Ag2ZnGeTe4 [I-4] | hybrid DFT (HSE06) | calculated band gap 0.9 eV
Ti₅ZnGa₃ [P6₃/mcm], (101̄0) surface plane | DFT (r2SCAN) | adsorption energy of CO by r2SCAN -2.922 eV
beta-gallium sesquioxide, Mg substituting for Ga | the study of a defect in DD-RSH-CAM (with r2SCAN's lattice and size correction) | defect's donor level by DD-RSH-CAM, below the conduction-band bottom 4.42 eV | defect's acceptor level by DD-RSH-CAM, above the valence-band top 2.20 eV | defect's deepest level by DD-RSH-CAM, from the nearer band edge 2.20 eV
Zn2TeSe [R3m], Ag on Zn's site | the study of a defect (r2SCAN+rVV10, against HSE06's band edges) | defect's formation energy in mid-gap, under the growth that favours it 0.12 eV | defect's formation energy in mid-gap on its cheapest site, under the growth that favours it 0.12 eV
Ir₂Si [Pnma] | DFT (r2SCAN) | volume 13 Å³ per atom
SrLa₂Cu₆ [P6/mmm] | DFT (r2SCAN) | bulk modulus 64 GPa
Cd₃ZnSe₄ [P4̄3m], (110) surface plane | band alignment in G0W0 (on r2SCAN's bands) | ionisation energy by G0W0 6.85 eV | electron affinity by G0W0 at the most stable face 4.96 eV
Rh₂ZnGe [Fm3̄m] | DFT (r2SCAN) | volume 13 Å³ per atom
RbLiZn2O3 [P42/mnm] | hybrid DFT (HSE06) | calculated least direct gap 3.65 eV | calculated band gap with spin-orbit coupling 3.65 eV
La₂Mg₅Ag₅ [Pmmm] | DFT (r2SCAN) | energy of formation -0.2 eV per atom
filled skutterudite KCo₄Sb₁₂ | r2SCAN+rVV10 | volume 22 Å³ per atom
MgBeO₂ [I4̄2d], (103) surface plane | DFT (r2SCAN) | surface energy 1.6 J/m²